formula  space group  theory  remark  result
irarsite (IrAsS)  P2$_{1}$3  r2SCAN+SOC  -  undoped carriers of each sign (900 K) 3.3e+15 per cm³
rhombohedral NaInSe$_{2}$  R$\bar{3}$m  HSE06+SOC  -  undoped carriers of each sign (900 K) 2.7e+15 per cm³
cubic Ag$_{3}$AsS$_{4}$  P$\bar{4}$3n  HSE06+SOC  -  undoped carriers of each sign (900 K) 1.7e+16 per cm³
tetragonal In$_{2}$SiTe  I$\bar{4}$2d  r2SCAN+SOC  The undoped crystal's own electrons and holes change the coefficient by 10 μV/K or more up to 10¹⁸ per cm³ at 900 K, and the second set's often at heavier doping and lower temperature too. Those values hang on the gap, and on giving electrons and holes the same relaxation time. r2SCAN usually makes a gap too narrow. HSE06 gives these bands a gap of 0.98 eV  undoped carriers of each sign (600 K) 5.5e+15 per cm³; undoped carriers of each sign (900 K) 1.7e+17 per cm³
orthorhombic V$_{2}$MoO$_{8}$  Cmm2  r2SCAN+SOC  The undoped crystal's own electrons and holes change the coefficient by 10 μV/K or more up to 10¹⁸ per cm³ at 900 K, and the second set's often at heavier doping and lower temperature too. Those values hang on the gap, and on giving electrons and holes the same relaxation time. r2SCAN usually makes a gap too narrow. HSE06 gives these bands a gap of 2.12 eV  undoped carriers of each sign (600 K) 4.6e+15 per cm³; undoped carriers of each sign (900 K) 3.6e+17 per cm³
Li3TbBi2  P-3m1  r2SCAN+SOC  The undoped crystal's own electrons and holes change the coefficient by 10 μV/K or more up to 10²⁰ per cm³ at 300 K, up to 10²⁰ at 600 K and up to 10²⁰ at 900 K, and the second set's often at heavier doping and lower temperature too. Those values, of which some even have their sign reversed, hang on the overlap, and on giving electrons and holes the same relaxation time. r2SCAN can close a real gap. In the DFT code and without spin-orbit coupling, HSE06 gives these bands a gap of 0.02 eV  undoped carriers of each sign (300 K) 1.6e+20 per cm³; undoped carriers of each sign (600 K) 1.8e+20 per cm³; undoped carriers of each sign (900 K) 2.3e+20 per cm³
tetragonal BaMgBiF  P4/nmm  HSE06+SOC  -  undoped carriers of each sign (600 K) 5.6e+15 per cm³; undoped carriers of each sign (900 K) 2e+17 per cm³
rhombohedral K$_{4}$ZnAs$_{2}$  R$\bar{3}$m  HSE06+SOC  -  undoped carriers of each sign (900 K) 2.5e+16 per cm³
vacancy-ordered double perovskite Rb$_{2}$PdBr$_{6}$  Fm$\bar{3}$m  HSE06+SOC  -  undoped carriers of each sign (600 K) 1.2e+15 per cm³; undoped carriers of each sign (900 K) 1.3e+17 per cm³
CuMo2SbO8  C2/c  r2SCAN+SOC  The undoped crystal's own electrons and holes change the coefficient by 10 μV/K or more up to 10¹⁹ per cm³ at 600 K and up to 10²⁰ at 900 K, and the second set's often at heavier doping and lower temperature too. Those values, of which some even have their sign reversed, hang on the gap, and on giving electrons and holes the same relaxation time. r2SCAN usually makes a gap too narrow. HSE06 gives these bands a gap of 1.51 eV; The holes are so heavy that they may hop rather than move in bands, which the calculation assumes  undoped carriers of each sign (600 K) 1.1e+18 per cm³; undoped carriers of each sign (900 K) 2.2e+19 per cm³
tetragonal BaBiSe$_{2}$F  P4/nmm  HSE06+SOC  -  undoped carriers of each sign (300 K) 1.3e+15 per cm³; undoped carriers of each sign (600 K) 5.7e+17 per cm³; undoped carriers of each sign (900 K) 5.6e+18 per cm³
tetragonal RbInTe$_{2}$  I4/mcm  r2SCAN+SOC  -  undoped carriers of each sign (600 K) 3e+14 per cm³; undoped carriers of each sign (900 K) 3.4e+16 per cm³